DFT results

According to MACE-MPA-0+D3(BJ) (machine-learned potential), a 2D sheet of GaInSeTe (space group No. 156) (2-layer) has an energy of cleavage of 0.25 J/m2. At the r²SCAN+D3(BJ) level, a 2D sheet of HfS$_8$Sn$_3$ (space group No. 164) (2-layer) shows an energy of cleavage of 0.31 J/m2. At the PET-OMAD-S+D3(BJ) (machine-learned potential) level, a sheet of InGa3Se4 (space group P21/m) (2 layers) shows an energy of cleavage of 0.51 J/m2. According to r²SCAN+D3(BJ), a sheet of MoReS4 (space group Pm) (2 layers) has an energy of cleavage of 0.49 J/m2. According to PBE+D3(BJ), a 2D sheet of BiCGaS (space group No. 160) (3-layer) has an energy of cleavage of 0.42 J/m2. At the PBE+D3(BJ) level, a 2D sheet of ClY (space group No. 166) (1L) shows an energy of cleavage of 0.23 J/m2. According to PBE+D3(BJ), a 2D sheet of S$_2$Ta (space group No. 166) (2-layer) has an energy of cleavage of 0.55 J/m2. At the DFT-LDA level, a sheet of MgAu2SiS4 (space group Pmn21) (2 layers) (remark: doubtful: it includes the strain energy of another functional's geometry) shows an energy of cleavage of 0.42 J/m2.